## Ca-Al compound Ca₂Al₃ [#43], (100)-oriented surface, 5.1 Å slab
PBEsol results
electron work function: 2.9 eV

## tantalum chromium tungsten nitride (Ta₄CrW₃N₄) [#107]
HSE06 results
transverse sound velocity vt of the polycrystalline aggregate: 3.595 km s⁻¹
θD from elastic constants: 519.3 K

## chalcopyrite copper gallium telluride, Au atom occupying a Ga lattice site, 1 in every 8 substituted
SevenNet-0 (machine-learned potential) results
energy of substitution: 0.7 eV

## CdAlSbTe [#160]
HISS results
calculated widest band gap in the vicinity of the Fermi level: 2.152 eV
calculated electronic gap between occupied and empty levels: 2.152 eV

## strontium titanium aluminum oxide (Sr₃TiAl₂O₉) [#164], neutral vacancy on the Sr sublattice (site 2 of 2), supercell size: 45 atoms
r²SCAN results
mean radial displacement of the defect's first coordination shell (positive outward): 0.055 angstrom
maximum atomic displacement in the host lattice: 0.098 angstrom

## Ti-Ni-Pt-Al compound Ti₂NiPtAl₁₀ [#139]
EAM (force field) results
remark: doubtful: it relaxed to a cell whose proportions differ from the given one's by over 8%
Voigt–Reuss–Hill shear modulus: 21.62 GPa
E_VRH: 58.74 GPa
highest zone-center phonon frequency of the computed cell: 320.7 cm^-1
Poisson's ratio from the Hill-averaged bulk and shear moduli: 0.359
longitudinal wave velocity of the polycrystalline aggregate: 4.812 km s⁻¹
transverse sound velocity vt of the polycrystalline aggregate: 2.259 km s⁻¹

## Hf6CN [P312]
LDA results
remark: doubtful: it includes the strain energy of another functional's geometry
enthalpy of formation: -0.8 eV atom⁻¹

## Bi₃SbV₄O₁₆ [#3]
r²SCAN results
remark: doubtful: two programs disagree under PBEsol
mh* (harmonic average over directions): 1.363 m₀

## Pd₇ZnSb₂As₂ [#12]
HSE06 results
electronic density of states near the Fermi level (within about 0.4 eV): 0.345 states/eV per atom

## Ta-Cr compound Ta₂Cr [#139], (001)-oriented surface, 19.3 Å slab
LDA results
remark: doubtful: it includes the strain energy of another functional's geometry
E_surf: 2.9 J m-2

## zirconium vanadium antimonide (Zr₆VSb₂) [#157], neutral vacancy on the Zr sublattice (11-fold site), supercell size: 27 atoms
PBEsol+DMFT results
largest paramagnetic-state d-shell local moment at long times: 0.322 Bohr magnetons
maximum equal-time d-shell moment: 1.939 Bohr magnetons

## ordered NbW₀.₅Mo₁.₅ [#65], (010)-oriented surface, 13.5 Å slab
PBEsol results
remark: doubtful
electronic density of states near the Fermi level (within about 0.2 eV): 0.627 states/eV per atom

## Hf-Pt-Zn compound HfPt₉Zn₂ [#123], neutral vacancy on the Pt sublattice (site 4 of 4), supercell size: 24 atoms
PBEsol results
electronic density of states near the Fermi level (within about 0.4 eV): 0.677 states/eV per atom

## cobalt nickel phosphide (Co₁₆Ni₂P₉) [#1], two solute atoms far from each other
optB88-vdW results
electronic density of states near the Fermi level (within about 0.4 eV): 0.912 states/eV per atom
spin polarisation in the vicinity of the Fermi level: -39.36 %
net spin magnetization integrated over the cell: 7.029 Bohr magnetons
maximum spin magnetic moment on a single atom: 0.948 Bohr magnetons

## MgZrPtAg [F-43m], (110) surface, 9.3 Å film
r2SCAN+SOC results
calculated energy gap: 0.0 eV

## ordered Mg₀.₄Zn₀.₆S₀.₄Te₀.₆ [#160], (112̄0)-oriented surface, 4.2 Å slab
HSE06 results
conduction band minimum below the vacuum level: 2.8 eV

## KScS2 [R-3m], (11-20) surface, 3.8 Å film
r²SCAN results
valence band maximum below the vacuum level: 5.6 eV

## Ta2NbO6 [P42/mnm], neutral Nb vacancy, 36-atom cell
r²SCAN results
electronic density of states near the Fermi level (within about 0.4 eV): 0.176 states/eV per atom

## Ba8Sr2Ca [P-1]
vdW-DF3-opt1 results
electronic density of states near the Fermi level (within about 0.4 eV): 1.508 states/eV per atom

## Pd3Ni [C2/m], Fe substituting for Pd (site 1 of 3), 1 in 24
r²SCAN results
remark: doubtful: it includes the strain energy of another functional's geometry
energy of substitution: -0.9 eV

## copper germanide (CuGe) [#194], neutral vacancy on the Ge sublattice, supercell size: 32 atoms
LDA results
electronic density of states near the Fermi level (within about 0.4 eV): 0.335 states/eV per atom

## manganese copper sulfide (MnCu₄S₅) [#82], (100)-oriented surface, 8.1 Å slab
PBEsol results
net spin moment: 0.1 Bohr magnetons per atom

## V2CrMn [P4/mmm]
r2SCAN+rVV10 results
electronic density of states near the Fermi level (within about 0.4 eV): 0.602 states/eV per atom

## lithium copper silicide (LiCu₂Si) [#225], (110)-oriented surface, 6.0 Å slab
r²SCAN results
calculated energy gap: 0.0 eV